First-principles data

Task: estimate the r2SCAN+rVV10 result for Ba2InBi4 in I4/mmm, No. 139.
Answer: reflectance (450 nm) 61 %, reflectance (550 nm) 65 %, reflectance (633 nm) 70 % and reflectance (650 nm) 70 %

Q: What does r²SCAN give for ScHf2NbC4 in P2/m, No. 10?
A: The formation energy is -0.90 eV per atom.

Q: What does r²SCAN give for CsRb2KV2O7 in C2/m, No. 12?
A: The field gradient Vzz (Cs) is -10.5 ×10²¹ V/m², the field gradient's asymmetry (Cs) is 0.97, the quadrupole coupling size (Cs) is 0.868 MHz, the highest NQR line (Cs) is 0.167 MHz, the field gradient Vzz (Rb) is -2.82 ×10²¹ V/m² and the field gradient's asymmetry (Rb) is 0.42.

Q: What does r²SCAN give for Y2AuAl2 in P4/mbm, No. 127?
A: The mean Bader basin volume (Y) is 17.4 Å³, the mean Bader basin volume (Au) is 36.4 Å³ and the mean Bader basin volume (Al) is 19.5 Å³.